Crystal; Space group; System; Functional; DOS within ~0.2 eV of EF [states/eV per atom]; Spin polarization P close to the Fermi level [%]; Highest spin magnetic moment among all atomic sites [μ_B]; Energy relative to the unstrained structure [meV atom⁻¹]; Uniaxial stress (tension positive) [GPa]
Ni2In-type Mn2Sn; No. 194; +0.5% axial strain in the [1-100] direction; PBE; 0.624; -5.39; 3.030; 0.127; 0.611